Formula & Space group & Case & Functional & Remark & Formation energy from the elements [eV atom⁻¹] & experiment \\
\hline
CdSnO2 & Pm & - & MACE-MPA-0 (machine-learned potential) & doubtful: it includes the strain energy of another functional's geometry & -1.22 & - \\
Mg2SSe & Ima2 & - & PBE & - & -1.33 & - \\
Pb7SeTe6 & C2/m & - & r2SCAN & doubtful: it includes the strain energy of another functional's geometry & -0.53 & - \\
tau-MnAl & P4/mmm & - & LDA & - & -0.21 & MnAl (phase not stated): formation enthalpy = -43.4 kJ/mol \\
TiSiO₄ & P6₃mc & - & MACE-MPA-0+D3(BJ) (machine-learned potential) & - & -2.98 & - \\
Al₃In₂Sc₃N₈ & C2/m & C2/m chemical order, 67% hetero-pairs & PET-OMAD-S+D3(BJ) (machine-learned potential) & - & -1.24 & - \\
BaLaV2O6 & P4/mmm & - & PBE+U & - & -3.05 & - \\
HfSi₃O₈ & Immm & - & MACE-MPA-0+D3(BJ) (machine-learned potential) & - & -2.99 & - \\
RuFeTe2Se2 & P2/m & - & PBE & doubtful & -0.25 & - \\
Re₂SSe₂Te & P3m1 & - & MS2 & doubtful: it includes the strain energy of another functional's geometry & -0.03 & - \\
ScBSF₄ & F-43m & - & SevenNet-0 (machine-learned potential) & - & -2.26 & - \\
Mo2CrN3 & R-3c & - & MACE-MPA-0 (machine-learned potential) & - & -0.39 & - \\
Rb3Mn2VO8 & P-3m1 & - & PBE+U & - & -1.83 & - \\
BiSb & P4/mmm & starting from the Pm structure & PET-OMat-S (machine-learned potential) & - & 0.08 & - \\
HfNbNi2 & P4/mmm & - & PBEsol & - & -0.22 & - \\
AlYO₃ & I4/mcm & - & PBE & - & -3.25 & AlYO3 (perovskite, Pnma): formation enthalpy = -1813.4 kJ/mol (298 K) \\
Pb₄Ta₄C₅Ge₃ & P3m1 & - & vdW-DF-C09 & doubtful: it includes the strain energy of another functional's geometry & 0.85 & - \\
wurtzite GaAs & P63mc & - & PBE+D3(BJ) & - & -0.30 & GaAs (F-43m): formation enthalpy = -71 kJ/mol \\
In₂SbBr & Cm & - & PBE+D3(BJ) & - & -0.24 & - \\
Zn₃Cd₃C₂Te₂ & Cmm2 & - & PBE & - & 0.43 & - \\
NbFeO₃F₂ & Cmcm & - & PBE+U & - & -2.67 & - \\
Ag3Y2In3 & P-6m2 & - & PET-OMat-S (machine-learned potential) & - & -0.08 & - \\
TaAu₃S₂Te₂ & Cmm2 & - & LDA & - & -0.30 & - \\
CoSi & P63/mmc & - & SevenNet-l3i5 (machine-learned potential) & - & 0.06 & CoSi (FeSi type, P213): formation enthalpy = -24 kcal/mol \\
AlInPt₅ & P4/mmm & - & PBE & - & -0.47 & - \\
LiNaS₂ & P6₃/mmc & - & LDA & - & -1.00 & - \\
Sn5Ge3 & P-43m & - & LDA & - & 0.05 & - \\
BaZn3Mn4O12 & Im-3 & - & PBE+U & - & -1.86 & - \\
Ag₅Li₃ & P3m1 & - & WC & doubtful: it includes the strain energy of another functional's geometry & -0.06 & - \\
NbGaPb₂O₆ & P4/mmm & - & PBE & - & -1.85 & - \\
InAuI₄ & C2/m & - & BLYP+D3 & - & -0.66 & - \\
BiIn₇Au₄ & Amm2 & - & PBE & - & -0.22 & - \\